{"compound": "Ir(acac)3 adsorbed on bare Ir(111)", "system": "adsorbed as the whole molecule, 0.63 per square nanometre", "method": "r2SCAN+rVV10", "shortest bond from adsorbate O to surface Ir [Å]": 2.03, "shortest bond from adsorbate C to surface Ir [Å]": 2.16, "largest change in C-O bond length on adsorption [Å]": 0.166, "largest change in C-C bond length on adsorption [Å]": 0.103, "largest change in Ir-O bond length on adsorption [Å]": 0.075}